[DFT-LDA] Ga3AlSb4 (R3m): formation energy per atom = -0.12 eV atom⁻¹
[r2SCAN meta-GGA] sodium sulfide (Na2S) (P63/mmc): formation energy per atom = -1.19 eV atom⁻¹; vs measured: Na2S (cubic, Fm-3m): formation enthalpy = -372 kJ/mol, or -1.29 eV/atom (298 K)
[r2SCAN meta-GGA] Ge2V2Te5 (P-3m1) (remark: doubtful: it includes the strain energy of another functional's geometry): formation energy per atom = -0.21 eV atom⁻¹
[LAK] NbMo (Pm-3m): formation energy per atom = -0.12 eV atom⁻¹
[BLYP] Cu2AlN2I (I-4m2): formation energy per atom = -0.05 eV atom⁻¹
[DFT-LDA] GeSb2Se4 (R3m) (remark: doubtful: it includes the strain energy of another functional's geometry): formation energy per atom = -0.18 eV atom⁻¹
[vdW-DF] In2Ga3P5 (C2): formation energy per atom = -0.35 eV atom⁻¹
[PET-OMAD-S (machine-learned potential)] SnPbSi6 (R3m): formation energy per atom = 0.21 eV atom⁻¹